{"compound": "ordered Sn₀.₅Si₀.₅S₂", "space_group": "C2, monoclinic", "method": "DFT (PBEsol)", "mean first-shell distance ⟨R⟩ for the S site [angstrom]": 2.190}
{"compound": "Ge2BiSb3S8", "space_group": "Cm", "method": "rev-vdW-DF2", "mean first-shell distance ⟨R⟩ for the S site [angstrom]": 2.893}
{"compound": "AuBiS₂", "space_group": "P3m1, trigonal", "system": "cell parameters taken from AuBiSe₂", "method": "DFT (PBEsol)", "remark": "doubtful", "mean first-shell distance ⟨R⟩ for the S site [angstrom]": 2.706}
{"compound": "TaSbS₅", "space_group": "Pm, monoclinic", "method": "DFT (PBE)", "mean first-shell distance ⟨R⟩ for the S site [angstrom]": 2.497}
{"compound": "Ge₂BiSbS₅", "space_group": "R3m, rhombohedral", "method": "r2SCAN+rVV10", "remark": "doubtful: the result may have an error that comes from the set-up or the analysis", "mean first-shell distance ⟨R⟩ for the S site [angstrom]": 2.762}
{"compound": "LiCS2", "space_group": "P21/c", "method": "DFT (PBEsol)", "mean first-shell distance ⟨R⟩ for the S site [angstrom]": 1.694}
{"compound": "LaLuS3", "space_group": "C2/m", "method": "r2SCAN meta-GGA", "mean first-shell distance ⟨R⟩ for the S site [angstrom]": 3.022}
{"compound": "Nb₂S₅", "space_group": "P2/m, monoclinic", "method": "DFT (PBEsol)", "mean first-shell distance ⟨R⟩ for the S site [angstrom]": 2.406}
{"compound": "AuBiS₄", "space_group": "P2/m, monoclinic", "method": "DFT (PBEsol)", "mean first-shell distance ⟨R⟩ for the S site [angstrom]": 2.798}
{"compound": "ScRh₆C₂S₂", "space_group": "Pm, monoclinic", "method": "DFT (PBEsol)", "mean first-shell distance ⟨R⟩ for the S site [angstrom]": 2.312}
{"compound": "Li₂CS₃", "space_group": "C2/m, monoclinic", "method": "DFT (PBE)", "mean first-shell distance ⟨R⟩ for the S site [angstrom]": 1.715}
{"compound": "InSbS3", "space_group": "C2/m", "method": "r2SCAN+D3(BJ)", "mean first-shell distance ⟨R⟩ for the S site [angstrom]": 2.711}
{"compound": "HfSnS₄", "space_group": "Cm, monoclinic", "method": "r2SCAN meta-GGA", "mean first-shell distance ⟨R⟩ for the S site [angstrom]": 2.575}
{"compound": "InScAl₂S₆", "space_group": "Cm, monoclinic", "method": "r2SCAN meta-GGA", "mean first-shell distance ⟨R⟩ for the S site [angstrom]": 2.386}
{"compound": "InGaAl2S6", "space_group": "Cm", "method": "DFT (PBE)", "mean first-shell distance ⟨R⟩ for the S site [angstrom]": 2.430}
{"compound": "HfWS4", "space_group": "Pc", "method": "DFT (PBE)", "mean first-shell distance ⟨R⟩ for the S site [angstrom]": 2.542}
{"compound": "ordered W₀.₂₅Mo₀.₇₅S₃", "space_group": "Pm, monoclinic", "method": "rVV10", "mean first-shell distance ⟨R⟩ for the S site [angstrom]": 2.290}
{"compound": "TaVS₅", "space_group": "Pm, monoclinic", "method": "DFT (PBE)", "mean first-shell distance ⟨R⟩ for the S site [angstrom]": 2.384}
{"compound": "ordered Hf₀.₅Zr₀.₅S₂", "space_group": "P2₁/m, monoclinic", "method": "DFT (PBEsol)", "mean first-shell distance ⟨R⟩ for the S site [angstrom]": 2.868}